DFT results

Q: What does r2SCAN+rVV10 give for La3ZnN (R-3c, no. 167)?
A: The electronic density of states at the Fermi level N(E_F) is 0.27 per eV per atom.

Q: What does r2SCAN+rVV10 give for RbBeScTe3 (Cmcm, no. 63)?
A: The conduction-band effective mass along a is 0.28 m0, the effective mass of electrons along the crystallographic c axis is 1.6 m0 and the m_e* along b is 3.8 m0.

Task: estimate the HSE06 result for RaZn2Si2O7 (Cmcm).
Answer: calculated smallest direct band-gap energy E_g,dir 5.21 eV, calculated fundamental gap including spin–orbit effects 4.99 eV and calculated spin-orbit-corrected direct band-gap energy 5.21 eV

Task: estimate the r2SCAN result for RhPtBi2 (Pm, no. 6).
Answer: color coordinate L* 84, CIELAB a* (+ red, − green) 1, CIELAB yellow-blue coordinate b* 1 and C* (CIELAB color) 2

Task: estimate the r2SCAN result for Sr12Cu6In (Im-3, no. 204).
Answer: ħω_p (intraband, unscreened) 1.82 eV, lowest bulk plasmon energy 6.99 eV, −ε′/ε″ (633 nm) 0.41, total solar absorptance of an opaque surface 41 %, daylight transmittance of a 10 nm film 43 % and mean imaginary part of the interband dielectric function from 800 to 2500 nm 32

Task: estimate the r2SCAN+rVV10 result for BaHgSbH (P3m1, no. 156).
Answer: energy above hull (E_hull) 0.0 meV/atom, cohesive energy of the solid 2.71 eV per atom, density ρ 7.52 g/cm³ and SOC-corrected formation energy -0.705 eV per atom

Q: What does r2SCAN give for Ti2Ni3 (Cmcm, no. 63)?
A: The calculated bandgap is 0.0 eV.

Task: estimate the HSE06 result for Ca3Ni6Sb4As2 (Immm, no. 71).
Answer: calculated bandgap 0.0 eV